Computed values

Si, substitutional carbon (CSi), neutral, 1e20 defects/cm³ by HSE06 (partly with r2SCAN force constants) + T-matrix and Boltzmann transport (remark: the same calculation in r2SCAN missed its lab check) => average phonon-defect scattering rate at 1 THz due to the mass difference only 0.0083 ns⁻¹, average phonon-defect scattering rate at 1.5 THz due to the mass difference only 0.043 ns⁻¹, average phonon-defect scattering rate at 2 THz due to the mass difference only 0.14 ns⁻¹, average phonon-defect scattering rate at 3 THz due to the mass difference only 0.94 ns⁻¹, average phonon-defect scattering rate at 4 THz due to the mass difference only 5.6 ns⁻¹, average phonon-defect scattering rate at 6 THz due to the mass difference only 22 ns⁻¹
3C-SiC, substitutional copper on the carbon site (CuC), charge +3, Cu relaxed off the site, like an interstitial beside a vacancy, no free-carrier scattering, 1e20 defects/cm³ by r2SCAN + T-matrix and Boltzmann transport (remark: this method missed its lab check on dopants that give free carriers) => average phonon-defect scattering rate at 2 THz due to the mass difference only 0.25 ns⁻¹, average phonon-defect scattering rate at 3 THz due to the mass difference only 1.6 ns⁻¹, average phonon-defect scattering rate at 4 THz due to the mass difference only 7.1 ns⁻¹, average phonon-defect scattering rate at 6 THz due to the mass difference only 110 ns⁻¹, average phonon-defect scattering rate at 8 THz due to the mass difference only 130 ns⁻¹, average phonon-defect scattering rate at 12 THz due to the mass difference only 53 ns⁻¹